Compound & Space group & System & Method & Result \\
\hline
delafossite copper indium oxide & #166 & (101̄0) face, 4.8 Å film & DFT-PBE & average distance from each atom to its closest neighbor 1.895 angstrom \\
tsumoite (bismuth monotelluride) & - & neutral V_{Bi} (site 2 of 3), 36-atom cell & PBE+D3(BJ) & total spin moment m_s of the cell 1.014 Bohr magnetons; largest on-site spin moment 0.056 Bohr magnetons \\